First-principles data

compound; space group; theory; atomic volume [A^3/atom]
cubic NaInCr₄Te₈; F4̄3m, #216; DFT-r2SCAN; 29.2